Crystal & Space group & Theory & Energy of formation [eV per atom] \\
\hline
CaTi$_{2}$O$_{5}$ (calcium titanium oxide) & No. 62 & HSE06 & -3.25 \\